Computed values

Q: What does r2SCAN give for As2BaPdPt in I4/mmm, no. 139?
A: The Ba 5p orbital occupancy per atom is 6.0, the centroid of the occupied Ba 5p PDOS (E_F = 0) is -13.16 eV, the Pd 4d orbital occupancy per atom is 9.4, the centroid of the occupied Pd 4d PDOS (E_F = 0) is -2.65 eV, the Pt 5d orbital occupancy per atom is 9.0 and the centroid of the occupied Pt 5d PDOS (E_F = 0) is -3.77 eV.